Calculated properties

We ran r2SCAN on AuCl3Cs3Rb in Pm-3m and found that its ρ_calc is 3.82 g/cm^3 and its formation energy with respect to competing phases is 33 meV/atom.
When C2MoZr in P63/mmc is calculated with r2SCAN, the ρ_calc is 7.64 g/cm^3, the formation energy with respect to competing phases is 55 meV/atom, the crystal binding energy relative to isolated atoms is 7.16 eV/atom and the N(EF) is 0.19 per eV per atom.
When CaGa2O4 in Fd-3m is calculated with r2SCAN, the ρ_calc is 4.93 g/cm^3, the formation energy with respect to competing phases is 93 meV/atom and the crystal binding energy relative to isolated atoms is 5.10 eV/atom.
We ran r²SCAN+rVV10 on PdS6V2 in C2/m and found that its ρ_calc is 4.21 g/cm^3, its formation energy with respect to competing phases is 70 meV/atom, its crystal binding energy relative to isolated atoms is 4.39 eV/atom and its N(EF) is 0.15 per eV per atom.
When Cr3Te5 in Pm-3m is calculated with SCAN, the ρ_calc is 6.43 g/cm^3 and the N(EF) is 0.45 per eV per atom.
We ran r²SCAN+U on Ba6Sr4Mg2Ga2OsTa2W3O30 in Immm and found that its ρ_calc is 7.59 g/cm^3 and its formation energy with respect to competing phases is 59 meV/atom.
We ran r2SCAN on BrGeN in Pca21 and found that its ρ_calc is 4.23 g/cm^3 and its formation energy with respect to competing phases is -7 meV/atom.
When zinc-blende AlSb is calculated with r²SCAN+rVV10, the ρ_calc is 4.23 g/cm^3, the formation energy with respect to competing phases is -238 meV/atom and the crystal binding energy relative to isolated atoms is 3.51 eV/atom. When AlSb (F-43m) is measured, the density is 4.23 g/cm³ (zincblende) and the cohesive energy is 3.6 eV per atom.
We ran r2SCAN on Dy4PbSb3 in Pm-3m and found that its ρ_calc is 8.49 g/cm^3, its formation energy with respect to competing phases is 42 meV/atom and its N(EF) is 0.28 per eV per atom.
When Be2C2Si in Ibca is calculated with r²SCAN+rVV10, the ρ_calc is 2.79 g/cm^3, the formation energy with respect to competing phases is 194 meV/atom and the crystal binding energy relative to isolated atoms is 5.72 eV/atom.
We ran r2SCAN on IrP2 in C2/c and found that its ρ_calc is 9.19 g/cm^3, its formation energy with respect to competing phases is 16 meV/atom and its crystal binding energy relative to isolated atoms is 5.44 eV/atom. Experimentally, IrP2 (P21/c) has a density of 9.32 g/cm³ (300 K).
We ran r2SCAN on WGe2 in Pnma (no spin) and found that its ρ_calc is 11.58 g/cm^3, its crystal binding energy relative to isolated atoms is 5.17 eV/atom and its N(EF) is 0.111 per eV per atom. In the lab, WGe2 (MoSi2 type, I4/mmm) shows a density of 12.1 g/cm³ (X-ray density, Ge-rich limit of homogeneity range, X-ray powder diffraction).